Calculated properties

NbP (space group Fdd2, no. 43) / PBE / unit-cell edge length a: 4.733 Å / cell parameter along the b axis: 4.736 Å / c: 11.42 Å / mass per unit volume: 6.429 g/cm^3 / avg. NN distance r_NN: 2.541 Å / average distance from Nb to its 6 nearest neighbors: 2.546 Å; vs observed: NbP (β, I41md): density 6.48 g/cm³
InGaAl4N6 (space group Cm, no. 8) / r2SCAN / unit-cell edge length a: 16.64 Å / cell parameter along the b axis: 3.180 Å / c: 5.145 Å